{"compound": "Hf3Nb5C2N6", "space_group": "Amm2", "system": "-1% biaxial strain in the (001) plane", "method": "optB88-vdW", "density of states within about 0.4 eV of the Fermi level [states/eV per atom]": 0.327}
{"compound": "trigonal CsRbSnF₆ (cesium rubidium tin fluoride)", "space_group": "P3m1", "method": "PBE0@PBE", "theoretical smallest direct gap [eV]": 8.622}
{"compound": "rhombohedral Pb₂SSe", "space_group": "R-3m", "method": "PBE", "lowest optical phonon at the zone centre (negative if imaginary) [cm⁻¹]": 34.61}
{"compound": "orthorhombic PbMg₂SeTe₂", "space_group": "Imm2", "system": "uniaxial [010] strain of -1%", "method": "HSE06@PBE", "theoretical band gap [eV]": 1.83}
{"compound": "RbAuSe", "space_group": "Cmcm", "system": "+3% shear strain between [001] and [010]", "method": "PBE", "mean electronic relative permittivity": 4.425, "long-wavelength refractive index (mean over directions)": 2.103}
{"compound": "Sr2ZrTiO6", "space_group": "P4mm", "method": "PBEsol", "volume [Å³ per atom]": 13.0}
{"compound": "Fe2PtNi", "space_group": "P2/m", "system": "+3% uniaxial strain along [010]", "method": "PBEsol", "net moment [μB per atom]": 1.63}
{"compound": "tetragonal Mn-Fe-Pd compound MnFePd₆", "space_group": "P4/mmm", "system": "-0.75% (001) biaxial strain", "method": "PBEsol", "volume [Å³ per atom]": 14.0}
{"compound": "monoclinic Pb₂P₂S₇", "space_group": "C2", "system": "uniaxial [001] strain of +1%", "method": "PBE", "remark": "doubtful: it relaxed to a cell whose proportions differ from the given one's by over 8%", "hole mass (harmonic mean over directions) [m_e]": 1.045, "energy relative to the unstrained cell [meV/atom]": 0.250, "uniaxial stress, positive in tension [GPa]": 0.269}
{"compound": "tetragonal PbP (lead phosphide)", "space_group": "P4/mmm", "method": "r²SCAN+D3(BJ)", "remark": "doubtful", "mean Fermi velocity [10⁵ m/s]": 11.35}
{"compound": "Al2PCl", "space_group": "R-3m", "method": "PET-OMAD-S (machine-learned potential)", "volume [Å³ per atom]": 18.8}
{"compound": "GaAlPSb", "space_group": "R3m", "method": "PET-OMat-S+D3(BJ) (machine-learned potential)", "volume [Å³ per atom]": 24.2}
{"compound": "ScGaAl2O6", "space_group": "R3", "system": "+1% uniaxial strain along [0001]", "method": "PBEsol", "theoretical smallest direct gap [eV]": 4.684}
{"compound": "trigonal Hg₂SSe", "space_group": "P3m1", "method": "HSE06+D3(BJ)", "remark": "doubtful: it includes the strain energy of another functional's geometry", "energy relative to the Pmc21 order [meV/atom]": 4.709}
{"compound": "monoclinic NaMg₄LaSb₄ (sodium magnesium lanthanum antimonide)", "space_group": "P2/m", "method": "PBEsol", "bulk modulus [GPa]": 41}
{"compound": "Pb3SiS8", "space_group": "R-3m", "method": "PBEsol", "density of states within about 0.4 eV of the Fermi level [states/eV per atom]": 0.299}
{"compound": "SnSiO4", "space_group": "F-43m", "method": "LDA", "energy of formation [eV per atom]": -2.23}
{"compound": "orthorhombic SnFeGe (tin iron germanide)", "space_group": "Ima2", "system": "magnetic ordering: ferromagnetic", "method": "PBEsol", "volume [Å³ per atom]": 16.0}
{"compound": "NiSb2", "space_group": "Pnnm", "method": "PBEsol", "density of states within about 0.2 eV of the Fermi level [states/eV per atom]": 0.433}
{"compound": "orthorhombic Cd₄S₃Se", "space_group": "Amm2", "system": "uniaxial [010] strain of +1.5%", "method": "PBE", "longest distance from Cd to its first shell of neighbours [Å]": 2.668, "mean transverse strain [%]": -0.516}
{"compound": "monoclinic WMo₃N₂ (tungsten molybdenum nitride)", "space_group": "C2/m", "system": "+1% (010) biaxial strain", "method": "r²SCAN", "density of states within about 0.4 eV of the Fermi level [states/eV per atom]": 0.546, "energy relative to the unstrained cell [meV/atom]": 3.838, "mean in-plane stress, positive in tension [GPa]": 5.404}
{"compound": "orthorhombic hafnium titanate (HfTiO₄)", "space_group": "Pmn2₁", "system": "uniaxial [010] strain of -3%", "method": "PBEsol", "lattice constant a [Å]": 3.840, "lattice constant b [Å]": 6.021, "lattice constant c [Å]": 9.440, "density [g/cm³]": 4.417, "mean distance to the nearest neighbour [Å]": 1.877, "shortest distance from Hf to its first shell of neighbours [Å]": 1.924, "expt.": "unstrained HfTiO4 (Pbcn): density = 7.21 g/cm³"}
{"compound": "trigonal Mn₂Ni₂Nb₂O₉ (manganese nickel niobium oxide)", "space_group": "P-3c1", "method": "PBE+U", "energy of formation [eV per atom]": -2.30}
{"compound": "rhombohedral W-Cu compound WCu", "space_group": "R-3m", "system": "-2.25% (0001) biaxial strain", "method": "PBEsol", "density of states within about 0.2 eV of the Fermi level [states/eV per atom]": 0.564, "mean Fermi velocity [10⁵ m/s]": 6.344, "energy relative to the unstrained cell [meV/atom]": 28.45, "mean in-plane stress, positive in tension [GPa]": -15.10}